DFT results

RbSeF5 in Pnma; r²SCAN; heat of formation: -2.3 eV/atom
AlZn2Ti2 in Cmmm; r²SCAN; heat of formation: -0.3 eV/atom
FeK4Se4 in P42/nmc; r²SCAN+rVV10; heat of formation: -1.1 eV/atom
Gd3ONTe2 in Pnma; r²SCAN; heat of formation: -2.3 eV/atom
NpK2Cs3O6 in C2/m; r²SCAN; heat of formation: -2.2 eV/atom
Zn6AuAg3 in P21/m; r²SCAN; heat of formation: -0.1 eV/atom
barium molybdate(VI) in P21/m; r²SCAN; heat of formation: -2.7 eV/atom [measured: BaMoO4 (I41/a): formation enthalpy -370 kcal/mol (298 K)]
Zn2Au8Ag3 in Cmmm; r²SCAN; heat of formation: -0.1 eV/atom
ThCdTeO6 in P-31c; r²SCAN; heat of formation: -2.2 eV/atom
Fe2AgSr2N3 in C2/c; r²SCAN; heat of formation: -0.5 eV/atom
Ti6FeGa2 in P-62m; r²SCAN; heat of formation: -0.3 eV/atom
Cd2PbCs3Cl9 in P-3m1; r²SCAN+rVV10; heat of formation: -1.9 eV/atom